| compound | symmetry | case | functional | calculated band gap [eV] | experimental value |
|---|---|---|---|---|---|
| ordered InGa$_{0.5}$Al$_{0.5}$S$_{3}$ | P$\bar{6}$m2 | - | GW (G₀W₀@PBE) | 0.90 | - |
| Ag$_{6}$STeBr$_{2}$ | C2 | keeping the Ag$_{6}$STeI$_{2}$ lattice | DFT (PBE) | 0.34 | - |
| LiBiO$_{3}$ (lithium bismuthate) | R$\bar{3}$c | 2 GPa | HSE06+D3(BJ) | 1.80 | LiBiO3 (Pccn) at ambient pressure: optical gap = 1.63 eV (diffuse reflectance) |
| VW4Si10 | I4/mmm | at 8 GPa | DFT (PBE) | 0.00 | - |
| ScZnTlC$_{2}$ | P$\bar{4}$m2 | 15 GPa | DFT (PBE) | 0.00 | - |
| K2WO4 | Fd-3m | - | HSE06@PBE | 6.36 | - |
| ordered Zr$_{0.5}$Ti$_{0.5}$Si | Pmmm | 12 GPa | PW91+SOC | 0.00 | - |
| wurtzite aluminum antimonide | P6$_{3}$mc | - | r2SCAN meta-GGA | 1.38 | AlSb (phase not stated): band gap = 1.6 eV (indirect, conduction minimum near X) |